When C8H10Cl2O4Pb2 [P2_1/c, monoclinic] is calculated with r2SCAN+rVV10, the effective hole mass along a direction tilted 2° from the c axis is 1.4 m₀, the hole effective mass along b is 2.1 m₀ and the effective hole mass along a direction tilted 2° from the normal to the b–c plane is 8.8 m₀.
When Tl2CdBr4 (thallium cadmium bromide) [Pbam, orthorhombic] is calculated with r2SCAN+rVV10, the effective hole mass along the crystallographic c axis is 0.87 m₀, the mh* (∥ a) is 2.5 m₀ and the hole effective mass along b is 3.6 m₀.
We ran r2SCAN+U on rhombohedral lithium iron(III) phosphate and found that its m* of holes parallel to the (001) plane is 10 m₀ and its effective hole mass along the crystallographic c axis is 5.1 m₀.
When K2N2Se [C2/c, monoclinic] is calculated with r2SCAN+rVV10, the effective mass of holes at an angle of 7° to [101] is 2.8 m₀, the effective mass of holes at an angle of 7° to [10−1] is 3.0 m₀ and the hole effective mass along b is 3.0 m₀.
We ran r²SCAN on Bi4Ti3O12 [Pc] and found that its hole effective mass along b is 2.6 m₀ and its effective hole mass along the crystallographic c axis is 5.0 m₀.
When Rb2HgSeBr6 [I4/mmm, tetragonal] is calculated with r2SCAN+rVV10, the m* of holes parallel to the (001) plane is 4.9 m₀ and the effective hole mass along the crystallographic c axis is 0.28 m₀.
We ran r²SCAN on Na3MgHP2O8 [P-1, triclinic] and found that its effective mass of holes at an angle of 4° to [110] is 1.6 m₀, its effective mass of holes at an angle of 6° to [1−10] is 3.2 m₀ and its hole effective mass mh* at 4° from the (001) normal is 37 m₀.
We ran r²SCAN on Ca2YPaN4 [P2/m] and found that its effective hole mass along a direction tilted 2° from the normal to the b–c plane is 0.72 m₀, its hole effective mass along b is 1.4 m₀ and its effective hole mass along a direction tilted 2° from the c axis is 1.8 m₀.
We ran r2SCAN+U+rVV10 on Ca3MnBr8 (calcium manganese bromide) [R-3m, rhombohedral] and found that its m* of holes parallel to the (001) plane is 2.2 m₀ and its effective hole mass along the crystallographic c axis is 1.6 m₀.
When lithium iron phosphate (LiFePO4) [Pnma, orthorhombic] is calculated with r2SCAN+U, the mh* (∥ a) is 25 m₀.
We ran r2SCAN+rVV10 on CuGa5Te8 (copper gallium telluride) [C2, monoclinic] and found that its mh* (∥ a) is 0.26 m₀, its hole effective mass along b is 0.65 m₀ and its effective hole mass along the crystallographic c axis is 2.4 m₀.
When Fe8O9 (iron oxide) [P-1, triclinic] is calculated with r2SCAN+U, the mh* (∥ a) is 8.9 m₀.